First-principles data

Calculations on an extra Rh atom in densified amorphous SiO2 (charge +1, mean over cells) with r²SCAN (remark: the glass is a bond-switching model) yield a QTAIM charge of Rh at the transition state of migration of 0.71 e, a total magnetisation at the diffusion saddle point of 2 μ_B, a distance between Rh and the closest neighboring atom in the activated state of migration of 2.19 Å and an elastic strain energy of the glass network at the migration transition state of 0.66 eV.

With r²SCAN, we obtain for Rh migration by the interstitial mechanism in ZrN (Fm-3m) a net Bader charge of the Rh atom in the transition state of -0.21 e, a local magnetic moment on Rh in the transition state of 0 μ_B, a V_rel (saddle point) of 24.0 Å³, a minimum Rh-N distance at the transition state of 2.09 Å and a minimum Rh-Zr distance at the transition state of 2.20 Å.